crystal  symmetry  system  theory  work function [eV]
Sc₃O₄  Cmcm  (001)-oriented surface  r²SCAN  3.72